DFT results

Q: What does B3LYP give for cubic barium titanate?
A: The calculated bandgap energy is 3.3 eV.
Experiment gives it a band gap of 3.41 eV (thermal gap from high-temperature equilibrium conductivity (above 600 C), conductivity minimum vs PO2).

Q: What does GW (G₀W₀@PBEsol) give for tetragonal ordered CsCl0.5Br0.5 (P4/mmm) (-3% biaxial strain in the (001) plane)?
A: The calculated bandgap energy is 7.1 eV.

Task: estimate the GGA-PBE result for monoclinic ZnPb3MgTe5 (Cm).
Answer: calculated bandgap energy 0.4 eV

Q: What does GGA-PBE give for monoclinic ordered PbSi0.5Ge0.5O4 (Pm)?
A: The calculated bandgap energy is 0.2 eV.

Task: estimate the HSEsol result for monoclinic In2GeHfO7 (Cm).
Answer: calculated bandgap energy 3.9 eV

Q: What does GGA-PBEsol give for orthorhombic PbSiGe6 (Amm2) (+0.8% uniaxial strain along [010])?
A: The calculated bandgap energy is 0.0 eV.

Q: What does r²SCAN+rVV10 give for cubic sodium orthoantimonate (Na3SbO4) (P-43n) (+2% biaxial strain in the (111) plane)?
A: The calculated bandgap energy is 2.9 eV.

Task: estimate the GGA-PBE result for BiScO3 (R3c).
Answer: calculated bandgap energy 2.9 eV

Q: What does HSE give for Ru4Ge3Si (R3) (+1% biaxial strain in the (11-20) plane) (remark: doubtful: the step to a band edge, which was taken from another method's bands, may not hold here)?
A: The calculated bandgap energy is 0.5 eV.

Q: What does r²SCAN give for GeSc2Te4 (I-4m2) (at 4 GPa)?
A: The calculated bandgap energy is 0.2 eV.

Task: estimate the GGA-PBEsol result for a sheet of ordered In0.5Ga0.5S (on the lattice of InGaSe2).
Answer: calculated bandgap energy 1.2 eV

Task: estimate the SCAN result for B1 yttrium monosulfide.
Answer: calculated bandgap energy 0.0 eV
In the lab, YS (Fm-3m) shows a band gap of 0 eV (a metal, no gap).

Q: What does SCAN give for trigonal Bi2MnCrYb (P3m1) (+3% biaxial strain in the (0001) plane) (remark: 4f levels left out)?
A: The calculated bandgap energy is 0.0 eV.

Q: What does rSCAN give for cubic Cd2Pt (Fm-3m)?
A: The calculated bandgap energy is 0.0 eV.

Q: What does LDA give for a sheet of HfTiAs2Br2?
A: The calculated bandgap energy is 1.2 eV.

Q: What does GGA-PBE give for rhombohedral Al4Ni3Co (R-3m) (+3% biaxial strain in the (0001) plane, other dimensions held)?
A: The calculated bandgap energy is 0.0 eV.